Calculations on the (100) surface of Ti2IrSi2 [P4/mbm] (6.1 Å film) with HISS yield a workfunction of 4.36 eV.
Calculations on Sc₃As₂S [Immm] with r2SCAN+rVV10 yield an E_f of -1.86 eV per atom.
With TM, we obtain for Zr2Pd2Cu2GaAl [P-4m2] a density of states within about 0.4 eV of the Fermi energy of 0.415 states/eV per atom.
Calculations on EuCdSn [P6₃mc] with DFT-PBEsol (remark: doubtful) yield a density of states within about 0.2 eV of the Fermi energy of 1.540 states/eV per atom.